[LDA] Si₇C₅Ge₂ [R3m], at 1 GPa: computed energy gap = 0.00 eV
[M06] Hg₃Zn₃Se₄Te₂ [P3m1]: computed energy gap = 1.22 eV
[PBEsol] Mg₃WN₄ [C2/m]: computed energy gap = 1.70 eV
[PBEsol] Au₂CuSn₄ [C2/m], +3% biaxial strain in the (010) plane: computed energy gap = 0.00 eV
[PBEsol] CoPdAu₂In [P3m1], +1% uniaxial strain along [0001]: computed energy gap = 0.00 eV
[PBEsol] SnHg₃Se₂Te₂ [Cmm2]: computed energy gap = 0.00 eV
[N12] Y₆IrSe₁₂ [R3̄]: computed energy gap = 0.00 eV
[PBEsol+DMFT] VGa₄ [Im3̄m]: computed energy gap = 0.00 eV